First-principles data

Crystal & Symmetry & System & Functional & Result \\
\hline
MnFe2Pt & R-3m & on the lattice of MnFe2Ni & MACE-MPA-0 (machine-learned potential) & lowest zone-center optical phonon frequency (negative if imaginary) 84.95 cm⁻¹ \\
TiOsCoGa & F-43m & - & LDA & lowest zone-center optical phonon frequency (negative if imaginary) 219.8 cm⁻¹ \\
Sr$_2$NaKBr$_6$ & R3 & - & PBEsol & lowest zone-center optical phonon frequency (negative if imaginary) 41.95 cm⁻¹; ⟨ε$_∞$⟩ 2.865; mean long-wavelength refractive index 1.693; birefringence Δn (n$_e$ − n$_o$) -0.002 \\
HfZrZnIn & P4mm & - & HSE06 & lowest zone-center optical phonon frequency (negative if imaginary) 90.65 cm⁻¹ \\